## trigonal Pd₂Ga₂Al (P3̄m1), (101̄0) face, 11.0 Å film
r2SCAN meta-GGA results
WF: 4.67 eV

## rhombohedral NbMo₃ (R3̄m), (0001) face, 5.5 Å film
r2SCAN meta-GGA results
WF: 3.81 eV

## trigonal SrLaPd₂As₂ (P3̄m1), (112̄0) face, 4.3 Å film
r2SCAN meta-GGA results
WF: 3.87 eV

## rhombohedral CoCuO₃ (R3̄), (112̄0) face, 7.2 Å film
r2SCAN meta-GGA results
remark: doubtful: the cell isn't fully relaxed
WF: 6.28 eV